Computed values

Calculations on an O atom (bonded to 1 In, 1 Ga and 1 Zn; 3.04 Å from the defect) at an O vacancy holding two H (charge +2; as one H on metal and a hydroxyl; the missing O was bonded to 2 In and 1 Zn; nearest metals In at 2.1 Å, In at 2.1 Å, Zn at 2.6 Å, Zn at 3.6 Å and Zn at 3.6 Å) in amorphous InGaZnO4 of low density (5.53 g/cm³) with LAK on r2SCAN geometries (remark: such values missed their lab check; a learned potential made the glass) yield a quadrupole coupling C_Q of ¹⁷O of 5.16 MHz.